Simulation summary

- Mg10Ag3Ga3 in P-62m: r2SCAN meta-GGA principal component of the electric field gradient at the silver site -1.74 ×10²¹ V/m², EFG asymmetry parameter η at the Ag site 0.07, principal component of the electric field gradient at the gallium site 6.02 ×10²¹ V/m², EFG asymmetry parameter η at the Ga site 0.38, abs(C_Q) for Ga 24.9 MHz, maximum gallium nuclear quadrupole resonance (NQR) frequency 12.7 MHz
- Ba-Zn-Ga compound Ba2ZnGa7 in P-4m2: r2SCAN meta-GGA principal component of the electric field gradient at the barium site 4.16 ×10²¹ V/m², EFG asymmetry parameter η at the Ba site 0.59, abs(C_Q) for Ba 23.7 MHz, maximum barium nuclear quadrupole resonance (NQR) frequency 12.5 MHz, principal component of the electric field gradient at the zinc site -3.99 ×10²¹ V/m², EFG asymmetry parameter η at the Zn site 0.00
- La2OS2 in Pnma: r2SCAN meta-GGA principal component of the electric field gradient at the oxygen site 0.29 ×10²¹ V/m², EFG asymmetry parameter η at the O site 0.87, abs(C_Q) for O 0.178 MHz, maximum oxygen nuclear quadrupole resonance (NQR) frequency 0.048 MHz
- Ca2Mg3Zn3Ge3 (calcium magnesium zinc germanide) in P-62m: r2SCAN meta-GGA principal component of the electric field gradient at the germanium site -0.97 ×10²¹ V/m², EFG asymmetry parameter η at the Ge site 0.07, abs(C_Q) for Ge 4.62 MHz, maximum germanium nuclear quadrupole resonance (NQR) frequency 0.770 MHz
- KLiZrCl6 (potassium lithium zirconium chloride) in P-31c: r2SCAN+rVV10 principal component of the electric field gradient at the potassium site -0.58 ×10²¹ V/m², EFG asymmetry parameter η at the K site 0.00, abs(C_Q) for K 0.846 MHz, maximum potassium nuclear quadrupole resonance (NQR) frequency 0.423 MHz, principal component of the electric field gradient at the lithium site -0.007 ×10²¹ V/m², EFG asymmetry parameter η at the Li site 0.00
- K2AcPu3O12 in C2/m: r2SCAN+U principal component of the electric field gradient at the potassium site -0.41 ×10²¹ V/m², EFG asymmetry parameter η at the K site 0.14, abs(C_Q) for K 0.603 MHz, maximum potassium nuclear quadrupole resonance (NQR) frequency 0.303 MHz, principal component of the electric field gradient at the actinium site -26.7 ×10²¹ V/m², EFG asymmetry parameter η at the Ac site 0.17
- Sc-Pd-Ga compound Sc3Pd2Ga9 in Immm: r2SCAN meta-GGA principal component of the electric field gradient at the palladium site 2.25 ×10²¹ V/m², EFG asymmetry parameter η at the Pd site 0.41, abs(C_Q) for Pd 35.9 MHz, maximum palladium nuclear quadrupole resonance (NQR) frequency 10.5 MHz
- K3Ca2TcO6 (potassium calcium technetium oxide) in C2/m: r2SCAN meta-GGA principal component of the electric field gradient at the calcium site 3.41 ×10²¹ V/m², EFG asymmetry parameter η at the Ca site 0.07, abs(C_Q) for Ca 3.37 MHz, maximum calcium nuclear quadrupole resonance (NQR) frequency 0.722 MHz, principal component of the electric field gradient at the technetium site -10.3 ×10²¹ V/m², EFG asymmetry parameter η at the Tc site 0.20